DFT results

Calculations on gaseous CH2ClI (name: chloroiodomethane) with ωB97M-V//ωB97X-D3(BJ) (remark: not checked against measurements; spin-contaminated) yield a vertical detachment energy of the anion (weakly bound fragments) of 3.20 eV.
Calculations on gaseous PtOF (name: fluorooxoplatinum) with PBE0-D3(BJ)//ωB97X-D3(BJ) (remark: not checked against measurements) yield a VDE of the anion of 3.57 eV.
Calculations on gaseous SnMe3(dmae) (name: (2-dimethylaminoethoxo)trimethyltin) with B2GP-PLYP-D3(BJ)//ωB97X-D3(BJ) (remark: not checked against measurements; the ion is at best metastable) yield a VDE of the anion of 1.35 eV.
With PBE0-D3(BJ)//ωB97X-D3(BJ), we obtain for gaseous IrI4 (name: iridium tetraiodide) (remark: not checked against measurements; a ground state's spin is unsure; probably a little low, as the bonds to iodine come out too short) a VDE of the anion of 3.99 eV.